| compound | space group | case | functional | remark | smallest-magnitude principal component of A(²⁷Al) [MHz] | ²⁷Al principal hyperfine constant Aii (middle in magnitude) [MHz] | largest-magnitude principal value of the ²⁷Al hyperfine tensor [MHz] |
|---|---|---|---|---|---|---|---|
| wurtzite AlN | - | Al vacancy defect neighboring a B-on-Al substitution (VAl–BAl), charge -2, spin 1/2, about C1 symmetry, nucleus: Al with 4 N at 1.87 to 1.92 Å, 4.29 Å from the atom with the most spin | hybrid DFT (HSE06) | the isotropic part lacks core polarization | 12.8 | 12.8 | 20.4 |
| alpha-Al2O3 | R-3c | C on O's site next to a vacancy of O, charge -1, spin 1/2, about C1 symmetry, nucleus: Al with 4 O at 1.82 to 2.04 Å and 1 C at 1.88 Å, 3.63 Å from the atom with the most spin | hybrid DFT (HSE06) | the isotropic part lacks core polarization | -16.6 | -27.6 | -29.8 |